With SevenNet-0 (machine-learned potential), we obtain for Ir7Ga (Fm-3m) a longitudinal speed of sound in a polycrystal of 4.362 km/s, a transverse speed of sound in a polycrystal of 1.768 km/s and an elastic Debye temperature of 243.9 K.
Calculations on MgLa2NbO6 (R-3) with r²SCAN+SOC yield a calculated band gap of 0.63 eV.
With PBEsol, we obtain for Y6ScGaN8 (P2/m) (remark: doubtful: the gap is so narrow that the bands may be inverted) a mean electron mass of 0.17 electron masses.
Calculations on ZrVS3Se (Pm) with rVV10 yield a density of states within about 0.2 eV of the Fermi level of 0.502 states/eV per atom, a spin polarisation near the Fermi level of 87.59 % and a largest spin moment on one atom of 1.069 μB.
With MACE-MPA-0 (machine-learned potential), we obtain for Sr5Bi2OSe (P4/mmm) an energy of formation of -1.59 eV per atom.
Experimentally, Zn2GeO4 (R-3) at ambient pressure has a band gap of 4.68 eV. Calculations on Zn2GeO4 (I-42d) (pressurized to 2.5 GPa) with DD-r²SCANH yield a calculated smallest direct gap of 5.048 eV.
With r²SCAN, we obtain for Cu2ZnSiTe4 (P1) an onset of strong absorption (10 per μm) of 1.478 eV, a reflectance at 589 nm of 32.23 %, a refractive index at 589 nm of 3.462, an extinction coefficient at 589 nm of 0.722, a refractive index at 193 nm of 1.690 and an extinction coefficient at 193 nm of 2.178.
Calculations on Zr2GeBiTe2 (P-4m2) with MS-PBEl yield a reflectance at 589 nm of 49.45 %, a refractive index at 589 nm of 4.008, an extinction coefficient at 589 nm of 2.576, a refractive index at 193 nm of 1.185 and an extinction coefficient at 193 nm of 2.351.